Simulation summary

crystal & symmetry & theory & result \\
\hline
Pd6Pt3Ga & P21/m & DFT (r2SCAN) & magnetic moment 0.00 μB/atom \\
Fe11O12 & P-1 & r²SCAN+U+rVV10 & formation energy -1.48 eV/atom \\